DFT results

Within r²SCAN-L, InAl2Ga3Se5S [Cm, #8] (remark: doubtful: it includes the strain energy of another functional's geometry) is found to have a mixing enthalpy with respect to Cm InGa5Se5S and Cm InAl5Se5S of -9.224 meV per atom.